Compound; Space group; System; Functional; Remark; Result
free-standing ZrO2 slab (parent phase: tetragonal P42/nmc, orientation: (112), cation layers: 3); -; indexed on a 3.6 × 3.6 × 5.2 Å cell, bare, held to its symmetry; PBEsol on r2SCAN+rVV10 geometries; "not checked against measurements; keeps its phase only while its symmetry is held"; "specific surface energy (mean of both faces) 1.71 J m⁻²; excess energy over the monoclinic bulk crystal (space group P21/c) 1391.8 meV per cation; absolute electrostatic potential energy difference between the vacuum regions on either side of the slab 0.00 eV"
a free-standing (100) film of 6 cation layers cut from monoclinic (P21/c) Hf0.5Zr0.5O2; -; Hf and Zr in alternate planes, with 2 × (O added as a peroxide) on each face per 27 Å² cell; r2SCAN on r2SCAN+rVV10 geometries; not checked against measurements; "specific surface energy (mean of both faces, relative to the crystal and free O2 at 0 K) 2.17 J m⁻²; excess energy over the bulk monoclinic (P21/c) polymorph and free O2 molecules at 0 K 620.5 meV per cation; adsorption energy per O atom as peroxide, relative to the bare film and O2 (negative if favorable) 0.289 eV; absolute electrostatic potential energy difference between the vacuum regions on either side of the slab 0.01 eV"
isolated AlN(10-10) slab of 7 cation planes built from the P6_3mc wurtzite phase; -; bare; LDA on r2SCAN+rVV10 geometries; not checked against measurements; "specific surface energy (mean of both faces) 2.46 J m⁻²; excess energy over wurtzite bulk (P63mc) 338.7 meV per cation; absolute electrostatic potential energy difference between the vacuum regions on either side of the slab 0.00 eV"
platinum silicide (PtSi); Pnma; (2 0 1) facet, outer planes as cut: Pt/Si/Si/Pt at depths of 0.0/0.3/0.6/0.9 Å, axes: 5.7 × 3.6 × 6.0 Å; r2SCAN+rVV10//rev-vdW-DF2; not checked against measurements; specific surface energy 1.92 J m⁻²
dinickel silicide (Ni2Si); Pnma; (0 1 1) facet, outer planes as cut: Ni2/Ni2/Ni2/Si2 at depths of 0.0/0.3/1.2/1.4 Å, axes: 5.0 × 3.7 × 7.0 Å; r2SCAN+rVV10//rev-vdW-DF2; not checked against measurements; specific surface energy (at mid-range chemical potentials) 2.96 J m⁻²
free-standing HfO2 slab (parent phase: tetragonal P42/nmc, orientation: (001), cation layers: 12); -; indexed on a 3.6 × 3.6 × 5.2 Å cell, bare; one-shot HSE06 on r2SCAN+rVV10 orbitals and geometries; not checked against measurements; "specific surface energy (mean of both faces) 1.33 J m⁻²; excess energy over the monoclinic bulk crystal (space group P21/c) 331.2 meV per cation; bulk energy of the parent phase with respect to monoclinic P21/c bulk 155.5 meV per cation"
a free-standing (11-20) film of 6 cation layers cut from α (corundum, R-3c) Al2O3; -; indexed on a 4.8 × 4.8 × 13.0 Å cell, in-plane lattice relaxed, with areas as cut, bare; r2SCAN+rVV10; not checked against measurements; "specific surface energy (mean of both faces) 2.51 J m⁻²; energy relative to the bulk α (corundum, R-3c) phase 463.8 meV per cation; absolute electrostatic potential energy difference between the vacuum regions on either side of the slab 0.00 eV"
ScSi; Cmcm; (130) surface, outer planes as cut: Sc/Sc/Si/Si at depths of 0.0/0.4/0.8/2.1 Å, axes: 4.0 × 9.9 × 3.7 Å; r2SCAN+rVV10//rev-vdW-DF2; not checked against measurements; specific surface energy (at mid-range chemical potentials) 2.16 J m⁻²
free-standing (100) film of 3 cation layers cut from body-centred tetragonal (P42/mnm) GaN; -; indexed on a 5.5 × 5.5 × 3.2 Å cell, bare; LDA on r2SCAN+rVV10 geometries; not checked against measurements; "specific surface energy (mean of both faces) 1.30 J m⁻²; excess energy over wurtzite bulk (P63mc) 596.3 meV per cation; energy of the crystal that it was cut from relative to the bulk wurtzite (P63mc) phase 124.9 meV per cation; absolute electrostatic potential energy difference between the vacuum regions on either side of the slab 0.00 eV"
a free-standing (100) film of 4 cation layers cut from body-centred tetragonal (P42/mnm) ZnO; -; indexed on a 5.5 × 5.5 × 3.3 Å cell, bare; one-shot HSE06 on r2SCAN+rVV10 orbitals and geometries; not checked against measurements; "specific surface energy (mean of both faces) 0.67 J m⁻²; excess energy over wurtzite bulk (P63mc) 237.4 meV per cation; energy of the crystal that it was cut from relative to the bulk wurtzite (P63mc) phase 50.7 meV per cation"
Ir; Fm-3m; (5 -1 1) surface, unreconstructed, vicinal to (100); r2SCAN+rVV10 on rescaled PBEsol geometries; not checked against measurements; specific surface energy 3.57 J m⁻²
TaSi2; P6422; (10-12) surface, outer planes as cut: Ta/Ta/Si/Si at depths of 0.0/0.4/0.5/0.8 Å; r2SCAN+rVV10//rev-vdW-DF2; "not checked against measurements; the surface reconstructs far from this termination"; specific surface energy (at mid-range chemical potentials) 3.13 J m⁻²
titanium trialuminide (Al3Ti); I4/mmm; (2 1 1) facet, outer planes as cut: Al/Al/Al/Ti at depths of 0.0/0.4/0.8/1.3 Å, axes: 3.8 × 3.8 × 8.6 Å; optB88-vdW//rev-vdW-DF2; not checked against measurements; specific surface energy (at mid-range chemical potentials) 1.57 J m⁻²
(110)-cut slab of B1-MgO (Fm-3m) with 10 cationic layers and vacuum on both sides; -; 2×2 cell, with 2 × (O replaced by 2 F) on each face per 50 Å² cell; PBEsol on r2SCAN+rVV10 geometries; not checked against measurements; "specific surface energy (mean of both faces, relative to the crystal and free HF and H2O at 0 K) 0.14 J m⁻²; energy relative to the bulk rock salt (Fm-3m) phase and free HF and H2O at 0 K 21.0 meV per cation; E(products) − E(reactants) per O replaced by 2 F when the clean slab reacts with HF and liberates H2O -3.449 eV; absolute electrostatic potential energy difference between the vacuum regions on either side of the slab 0.00 eV"
ruthenium aluminide (RuAl); Pm-3m; (2 1 0) facet, outer planes as cut: Al/Ru/Al/Ru at depths of 0.0/0.7/1.3/2.0 Å; rev-vdW-DF2; not checked against measurements; "specific surface energy (at mid-range chemical potentials) 2.30 J m⁻²; specific surface energy (Al-poor limit) 2.38 J m⁻²; specific surface energy (Al-rich limit) 2.22 J m⁻²"
AlPd(2 0 1) slab; P213; outer planes as cut: Pd/Pd/Al/Al at depths of 0.0/0.2/0.4/0.7 Å; rev-vdW-DF2; not checked against measurements; specific surface energy 1.97 J m⁻²
nickel monosilicide (NiSi); Pnma; (1 0 2) facet, outer planes as cut: Ni/Ni/Si/Ni at depths of 0.0/0.6/1.2/1.3 Å, axes: 5.2 × 3.4 × 5.6 Å; optB88-vdW//rev-vdW-DF2; not checked against measurements; specific surface energy (at mid-range chemical potentials) 2.11 J m⁻²
Al5W(10-11) slab; P6322; outer planes as cut: Al/W/Al/W at depths of 0.0/0.3/0.6/0.9 Å; optB88-vdW//rev-vdW-DF2; not checked against measurements; specific surface energy (at mid-range chemical potentials) 2.38 J m⁻²
platinum dialuminide (PtAl2); Fm-3m; (1 1 1) facet, outer planes as cut: Al/Pt/Al/Al at depths of 0.0/0.9/1.7/3.4 Å; optB88-vdW//rev-vdW-DF2; not checked against measurements; specific surface energy 1.27 J m⁻²
aluminum (Al); Fm-3m; crystal surface cut parallel to the (11 -1 1) plane, unreconstructed, vicinal to (100); DFT (PBEsol); not checked against measurements; specific surface energy 1.14 J m⁻²
freestanding anatase (I41/amd) TiO2 (100) slab with 8 cation layers; -; in-plane lattice relaxed, with areas as cut, bare; PBEsol on r2SCAN+rVV10 geometries; not checked against measurements; "specific surface energy (mean of both faces) 0.68 J m⁻²; absolute electrostatic potential energy difference between the vacuum regions on either side of the slab 0.00 eV"